## rock salt GaN with Mg on 4.17% of the cation sites and Zr on 4.17% of the cation sites, stress-free, one quasi-random Ga44Mg2Zr2N48 cell
r2SCAN+rVV10 results
remark: this method missed its lab check
energy difference from the wurtzite phase, E − E$_{wurtzite}$: 758.1 meV per formula unit

## layered hexagonal (held flat) AlN with Sc on 33.3% of the cation sites, with the dopants confined to every second basal plane, stress-free, Al32Sc16N48 cell
PBEsol results
remark: not checked against measurements
energy difference from the wurtzite phase, E − E$_{wurtzite}$: 64.3 meV per formula unit

## B3-type GaN with cation-site occupancies of 12.5% Mg and 12.5% Si, zero stress, one Ga$_{36}$Mg$_{6}$Si$_{6}$N$_{48}$ special quasirandom structure (SQS)
PBEsol results
remark: not checked against measurements
energy difference from the wurtzite phase, E − E$_{wurtzite}$: -18.1 meV per formula unit

## Gd-doped zinc-blende Al$_{0.67}$Sc$_{0.33}$N (16.7% of cations replaced), zero stress, one Al$_{24}$Sc$_{16}$Gd$_{8}$N$_{48}$ special quasirandom structure (SQS)
r2SCAN+rVV10 results
remark: not checked against measurements
energy difference from the wurtzite phase, E − E$_{wurtzite}$: 146.5 meV per formula unit

## B1-phase GaN with Ca occupying 4.17% and Zr occupying 4.17% of cation sites, zero stress, one Ga$_{44}$Ca$_{2}$Zr$_{2}$N$_{48}$ special quasirandom structure (SQS)
r2SCAN results
remark: the same calculation in r2SCAN+rVV10 missed its lab check
energy difference from the wurtzite phase, E − E$_{wurtzite}$: 791.6 meV per formula unit

## scandium-doped AlN, hexagonal BN-like polymorph with planarity enforced, 37.5% cation-site doping, zero stress, one Al$_{30}$Sc$_{18}$N$_{48}$ special quasirandom structure (SQS)
LDA results
remark: not checked against measurements
energy difference from the wurtzite phase, E − E$_{wurtzite}$: 11.7 meV per formula unit

## B-doped zinc-blende Al$_{0.75}$Sc$_{0.25}$N (8.33% of cations replaced), zero stress, one Al$_{32}$Sc$_{12}$B$_{4}$N$_{48}$ special quasirandom structure (SQS)
PBEsol results
remark: not checked against measurements
energy difference from the wurtzite phase, E − E$_{wurtzite}$: 86.2 meV per formula unit

## planar-constrained layered hexagonal phase of AlN with 8.33% of the cations replaced by Zn and 8.33% of the anions by O, zero stress, one Al$_{44}$Zn$_{4}$N$_{44}$O$_{4}$ special quasirandom structure (SQS)
PBEsol results
remark: not checked against measurements
energy difference from the wurtzite phase, E − E$_{wurtzite}$: 193.9 meV per formula unit

## planar-constrained layered hexagonal phase of AlN with 4.17% of the cations replaced by Be and 4.17% of the anions by O, zero stress, one Al$_{46}$Be$_{2}$N$_{46}$O$_{2}$ special quasirandom structure (SQS)
LDA results
remark: not checked against measurements
energy difference from the wurtzite phase, E − E$_{wurtzite}$: 186.4 meV per formula unit

## rock salt Al0.75Sc0.25N with Zn on 18.8% of the cation sites and compensating vacancies on 6.25% of the N sites, stress-free, one quasi-random Al27Sc12Zn9N45 cell
r2SCAN results
remark: the same calculation in r2SCAN+rVV10 missed its lab check
energy difference from the wurtzite phase, E − E$_{wurtzite}$: 129.4 meV per formula unit

## Be-doped zinc-blende ZnO (33.3% of cations replaced), zero stress, one Zn$_{32}$Be$_{16}$O$_{48}$ special quasirandom structure (SQS)
r2SCAN+rVV10 results
remark: not checked against measurements
energy difference from the wurtzite phase, E − E$_{wurtzite}$: 1.8 meV per formula unit

## In-doped zinc-blende AlN (16.7% of cations replaced), zero stress, one Al$_{40}$In$_{8}$N$_{48}$ special quasirandom structure (SQS)
HSE06 on r2SCAN+rVV10 geometries results
remark: not checked against measurements
energy difference from the wurtzite phase, E − E$_{wurtzite}$: 19.9 meV per formula unit

## rock salt GaN with Be on 4.17% of the cation sites and O on 4.17% of the anion sites, stress-free, one quasi-random Ga46Be2N46O2 cell
LDA results
remark: the same calculation in r2SCAN+rVV10 missed its lab check
energy difference from the wurtzite phase, E − E$_{wurtzite}$: 848.3 meV per formula unit

## B3-type AlN with cation-site occupancies of 16.7% Zn and 8.33% Ta, zero stress, one Al$_{36}$Zn$_{8}$Ta$_{4}$N$_{48}$ special quasirandom structure (SQS)
LDA results
remark: not checked against measurements
energy difference from the wurtzite phase, E − E$_{wurtzite}$: 84.1 meV per formula unit

## lutetium-doped Ga$_{0.75}$Sc$_{0.25}$N, hexagonal BN-like polymorph with planarity enforced, 16.7% cation-site doping, zero stress, one Ga$_{28}$Sc$_{12}$Lu$_{8}$N$_{48}$ special quasirandom structure (SQS)
LDA results
remark: not checked against measurements
energy difference from the wurtzite phase, E − E$_{wurtzite}$: 134.0 meV per formula unit

## Ga-doped zinc-blende Al$_{0.75}$Sc$_{0.25}$N (8.33% of cations replaced), zero stress, one Al$_{32}$Sc$_{12}$Ga$_{4}$N$_{48}$ special quasirandom structure (SQS)
r2SCAN results
remark: not checked against measurements
energy difference from the wurtzite phase, E − E$_{wurtzite}$: 93.2 meV per formula unit

## zinc blende Al0.75Sc0.25N with Zn on 6.25% of the cation sites and compensating vacancies on 2.08% of the N sites, stress-free, one quasi-random Al33Sc12Zn3N47 cell
PBEsol results
remark: not checked against measurements
energy difference from the wurtzite phase, E − E$_{wurtzite}$: 88.7 meV per formula unit

## rock salt AlN with compensating vacancies on 2.08% of the cation sites and compensating vacancies on 2.08% of the N sites, fully relaxed Al$_{47}$N$_{47}$ supercell
r2SCAN results
remark: the same calculation in r2SCAN+rVV10 missed its lab check
energy difference from the wurtzite phase, E − E$_{wurtzite}$: 282.8 meV per formula unit

## rocksalt AlN co-doped with 8.33% Be on the cation sublattice and 8.33% O on the anion sublattice, zero stress, one Al$_{44}$Be$_{4}$N$_{44}$O$_{4}$ special quasirandom structure (SQS)
r2SCAN+rVV10 results
remark: this method missed its lab check
energy difference from the wurtzite phase, E − E$_{wurtzite}$: 307.0 meV per formula unit

## gadolinium-doped Al$_{0.83}$Sc$_{0.17}$N, hexagonal BN-like polymorph with planarity enforced, 2.08% cation-site doping, zero stress, one Al$_{39}$Sc$_{8}$GdN$_{48}$ special quasirandom structure (SQS)
LDA results
remark: not checked against measurements
energy difference from the wurtzite phase, E − E$_{wurtzite}$: 107.0 meV per formula unit

## rock-salt Al$_{0.75}$Sc$_{0.25}$N doped with 2.08 at.% Gd (cation basis), zero stress, one Al$_{35}$Sc$_{12}$GdN$_{48}$ special quasirandom structure (SQS)
r2SCAN+rVV10 results
remark: this method missed its lab check
energy difference from the wurtzite phase, E − E$_{wurtzite}$: 183.3 meV per formula unit

## rock salt Al0.67Sc0.33N with Y on 4.17% of the cation sites, stress-free, one quasi-random Al30Sc16Y2N48 cell
LDA results
remark: the same calculation in r2SCAN+rVV10 missed its lab check
energy difference from the wurtzite phase, E − E$_{wurtzite}$: 36.2 meV per formula unit

## rock-salt GaN doped with 37.5 at.% Sc (cation basis), zero stress, one Ga$_{30}$Sc$_{18}$N$_{48}$ special quasirandom structure (SQS)
LDA results
remark: the same calculation in r2SCAN+rVV10 missed its lab check
energy difference from the wurtzite phase, E − E$_{wurtzite}$: 263.0 meV per formula unit

## La-doped zinc-blende GaN (25% of cations replaced), zero stress, one Ga$_{36}$La$_{12}$N$_{48}$ special quasirandom structure (SQS)
PBEsol results
remark: not checked against measurements; sensitive to the k-mesh or electronic state
energy difference from the wurtzite phase, E − E$_{wurtzite}$: 68.7 meV per formula unit

## B3-type GaN with cation-site occupancies of 25% Ca and 25% Ti, zero stress, one Ga$_{24}$Ca$_{12}$Ti$_{12}$N$_{48}$ special quasirandom structure (SQS)
r2SCAN+rVV10 results
remark: not checked against measurements
energy difference from the wurtzite phase, E − E$_{wurtzite}$: 115.0 meV per formula unit

## B-doped zinc-blende Ga$_{0.75}$Sc$_{0.25}$N (12.5% of cations replaced), zero stress, one Ga$_{30}$Sc$_{12}$B$_{6}$N$_{48}$ special quasirandom structure (SQS)
HSE06 on r2SCAN+rVV10 geometries results
remark: not checked against measurements
energy difference from the wurtzite phase, E − E$_{wurtzite}$: 46.8 meV per formula unit

## rock salt Al0.67Sc0.33N with Ga on 50% of the cation sites, stress-free, one quasi-random Ga24Sc16Al8N48 cell
LDA results
remark: the same calculation in r2SCAN+rVV10 missed its lab check
energy difference from the wurtzite phase, E − E$_{wurtzite}$: 250.7 meV per formula unit

## rock salt GaN with Zn on 12.5% of the cation sites and Zr on 12.5% of the cation sites, stress-free, one quasi-random Ga36Zn6Zr6N48 cell
r2SCAN+rVV10 results
remark: this method missed its lab check
energy difference from the wurtzite phase, E − E$_{wurtzite}$: 592.9 meV per formula unit

## rock-salt AlN doped with 20.8 at.% Sc (cation basis), zero stress, one Al$_{38}$Sc$_{10}$N$_{48}$ special quasirandom structure (SQS)
LDA results
remark: the same calculation in r2SCAN+rVV10 missed its lab check
energy difference from the wurtzite phase, E − E$_{wurtzite}$: 74.1 meV per formula unit

## chromium-doped AlN, hexagonal BN-like polymorph with planarity enforced, 41.7% cation-site doping, zero stress, one Al$_{28}$Cr$_{20}$N$_{48}$ special quasirandom structure (SQS)
HSE06 on r2SCAN+rVV10 geometries results
remark: not checked against measurements; a structure wasn't relaxed in its final electronic state; an electronic state is unsure; a structure has almost no gap, so the k-mesh may be too coarse; sensitive to the k-mesh or electronic state
energy difference from the wurtzite phase, E − E$_{wurtzite}$: -37.8 meV per formula unit

## rock salt GaN with Er on 4.17% of the cation sites, stress-free, one quasi-random Ga46Er2N48 cell
PBEsol results
remark: the same calculation in r2SCAN+rVV10 missed its lab check
energy difference from the wurtzite phase, E − E$_{wurtzite}$: 786.0 meV per formula unit

## B1-phase GaN with Zn occupying 4.17% and Hf occupying 4.17% of cation sites, zero stress, one Ga$_{44}$Zn$_{2}$Hf$_{2}$N$_{48}$ special quasirandom structure (SQS)
r2SCAN+rVV10 results
remark: this method missed its lab check
energy difference from the wurtzite phase, E − E$_{wurtzite}$: 796.6 meV per formula unit